Calculations on an inhibitor layer of trimethylamine (bound by NMe3 → NMe3*) on a-HfO2 (6.7 OH/nm²) (inhibitor coverage 0.8 nm⁻² (molecules), 1.19 nm² cell) with r2SCAN+rVV10 (remark: one patch of a glass that a learned potential made; this layer may not form) yield an average nitrogen–hafnium distance for the bonds that attach the adsorbate to the surface of 2.56 Å, a mean qB of the largest adsorbed fragment of each molecule of 0.04 e and a change in the cell's dipole moment from the uninhibited surface (positive if its positive end points outward) of 0.26 e Å.